Calculated properties

At the DFT (r2SCAN) level, orthorhombic Mg5Pd2Y (Immm, no. 71) shows an elastic stiffness C11 of 69.7 GPa, an elastic stiffness C12 of 46.8 GPa, an elastic stiffness C13 of 60.7 GPa, an elastic stiffness C22 of 104 GPa, an elastic stiffness C23 of 38.0 GPa and an elastic stiffness C33 of 94.0 GPa.

According to DFT (r2SCAN), tetragonal B2CaIrRu (I-4m2, no. 119) has an elastic stiffness C11 of 295 GPa, an elastic stiffness C12 of 82.9 GPa, an elastic stiffness C13 of 36.2 GPa, an elastic stiffness C33 of 130 GPa, an elastic stiffness C44 of 23.3 GPa and an elastic stiffness C66 of 155 GPa.

According to r2SCAN+rVV10, triclinic (C4H10N2)(C6H6O2) (P-1, no. 2) has an elastic stiffness C44 of 8.5 GPa, an elastic stiffness C55 of 15.7 GPa, an elastic stiffness C66 of 9.9 GPa, an elastic stiffness C14 of 5.2 GPa, an elastic stiffness C15 of -14.4 GPa and an elastic stiffness C16 of -7.6 GPa.

At the DFT (r2SCAN) level, orthorhombic GePd2Sr2 (Fdd2, no. 43) shows an elastic stiffness C44 of 21.2 GPa, an elastic stiffness C55 of 25.8 GPa and an elastic stiffness C66 of 33.2 GPa.

At the DFT (r2SCAN) level, MnPdSb4 (P2/m) shows an elastic stiffness C44 of 28.1 GPa, an elastic stiffness C55 of 52.6 GPa, an elastic stiffness C66 of 42.6 GPa, an elastic stiffness C15 of 1.1 GPa, an elastic stiffness C25 of -2.7 GPa and an elastic stiffness C35 of 0.2 GPa.

At the r2SCAN+rVV10 level, monoclinic C14H16FeN2O6 (P2_1/c, no. 14) shows an elastic stiffness C46 of -0.8 GPa.

At the r2SCAN+rVV10 level, rhombohedral In4P4SZn (R3m, no. 160) shows an elastic stiffness C11 of 121 GPa, an elastic stiffness C12 of 48.7 GPa, an elastic stiffness C13 of 40.7 GPa, an elastic stiffness C33 of 130 GPa, an elastic stiffness C44 of 28.4 GPa and an elastic stiffness C14 of -10.9 GPa.

According to r2SCAN+rVV10, CF2Ti2 MXene has an elastic stiffness C11 of 289 GPa, an elastic stiffness C12 of 106 GPa, an elastic stiffness C13 of 31.9 GPa, an elastic stiffness C33 of 72.0 GPa, an elastic stiffness C44 of 31.6 GPa and an elastic stiffness C14 of 1.0 GPa.

At the DFT (r2SCAN) level, tetragonal AgFe2Ti3 (P4/mmm, no. 123) shows an elastic stiffness C11 of 215 GPa, an elastic stiffness C12 of 61.3 GPa, an elastic stiffness C13 of 90.3 GPa, an elastic stiffness C33 of 189 GPa, an elastic stiffness C44 of 59.0 GPa and an elastic stiffness C66 of 43.4 GPa.

According to DFT (r2SCAN), tetragonal CaGa2Mg6 (P4/mmm, no. 123) has an elastic stiffness C11 of 68.9 GPa, an elastic stiffness C12 of 25.4 GPa, an elastic stiffness C13 of 33.7 GPa, an elastic stiffness C33 of 66.4 GPa, an elastic stiffness C44 of 32.6 GPa and an elastic stiffness C66 of 33.1 GPa.

According to DFT (r2SCAN), monoclinic AgCaScSe3 (P2_1/m, no. 11) has an elastic stiffness C11 of 67.7 GPa, an elastic stiffness C12 of 28.9 GPa, an elastic stiffness C13 of 52.9 GPa, an elastic stiffness C22 of 115 GPa, an elastic stiffness C23 of 41.6 GPa and an elastic stiffness C33 of 64.9 GPa.

At the r2SCAN+rVV10 level, triclinic C10H14Cl2MnN2O2 (P-1, no. 2) shows an elastic stiffness C45 of 0.9 GPa, an elastic stiffness C46 of -1.0 GPa and an elastic stiffness C56 of 0.7 GPa.

At the DFT (r2SCAN) level, tetragonal Ga2Ta3 (P4/mbm, no. 127) shows an elastic stiffness C11 of 354 GPa, an elastic stiffness C12 of 123 GPa, an elastic stiffness C13 of 140 GPa, an elastic stiffness C33 of 297 GPa, an elastic stiffness C44 of 150 GPa and an elastic stiffness C66 of 113 GPa.

At the DFT (r2SCAN) level, MgAu3Al2 (P4/mmm) shows an elastic stiffness C11 of 130 GPa, an elastic stiffness C12 of 110 GPa, an elastic stiffness C13 of 111 GPa, an elastic stiffness C33 of 135 GPa, an elastic stiffness C44 of 46.3 GPa and an elastic stiffness C66 of 37.2 GPa.

According to DFT (r2SCAN), orthorhombic CoLa2Si3 (Fmmm, no. 69) has an elastic stiffness C44 of 54.3 GPa, an elastic stiffness C55 of 65.3 GPa and an elastic stiffness C66 of 58.7 GPa.

According to r2SCAN+U, orthorhombic AsMgMnO5 (P2_12_12_1, no. 19) has an elastic stiffness C44 of 29.2 GPa, an elastic stiffness C55 of 44.3 GPa and an elastic stiffness C66 of 14.3 GPa.

At the DFT (r2SCAN) level, monoclinic Ba2FN2 (C2/c, no. 15) shows an elastic stiffness C11 of 59.2 GPa, an elastic stiffness C12 of 25.5 GPa, an elastic stiffness C13 of 28.6 GPa, an elastic stiffness C22 of 65.9 GPa, an elastic stiffness C23 of 36.9 GPa and an elastic stiffness C33 of 93.2 GPa.

At the DFT (r2SCAN) level, LaTiOSe2 (C2/m) shows an elastic stiffness C11 of 165 GPa, an elastic stiffness C12 of 66.3 GPa, an elastic stiffness C13 of 51.4 GPa, an elastic stiffness C22 of 155 GPa, an elastic stiffness C23 of 72.1 GPa and an elastic stiffness C33 of 145 GPa.

According to DFT (r2SCAN), brüggenite (Ca(IO3)2·H2O) has an elastic stiffness C11 of 74.5 GPa, an elastic stiffness C12 of 21.5 GPa, an elastic stiffness C13 of 24.2 GPa, an elastic stiffness C22 of 64.2 GPa, an elastic stiffness C23 of 15.8 GPa and an elastic stiffness C33 of 57.1 GPa.

At the DFT (r2SCAN) level, Sr2PtZn2 (C2/m) shows an elastic stiffness C46 of 0.5 GPa.

According to r2SCAN+rVV10, Hg3ZrSe2Br6 (P21/c) has an elastic stiffness C44 of 10.2 GPa, an elastic stiffness C55 of 10.5 GPa, an elastic stiffness C66 of 13.9 GPa, an elastic stiffness C15 of -3.7 GPa, an elastic stiffness C25 of -7.6 GPa and an elastic stiffness C35 of 1.5 GPa.

At the r2SCAN+U level, AgNiInF6 (P-31c) shows an elastic stiffness C11 of 109 GPa, an elastic stiffness C12 of 68.6 GPa, an elastic stiffness C13 of 40.4 GPa, an elastic stiffness C33 of 42.3 GPa, an elastic stiffness C44 of 14.5 GPa and an elastic stiffness C15 of 5.2 GPa.

According to DFT (r2SCAN), Sr5Ca2 (C2/c) has an elastic stiffness C46 of 1.4 GPa.

According to DFT (r2SCAN), orthorhombic At2Li5N (Immm, no. 71) has an elastic stiffness C11 of 58.4 GPa, an elastic stiffness C12 of 16.0 GPa, an elastic stiffness C13 of 7.0 GPa, an elastic stiffness C22 of 37.0 GPa, an elastic stiffness C23 of 14.0 GPa and an elastic stiffness C33 of 37.7 GPa.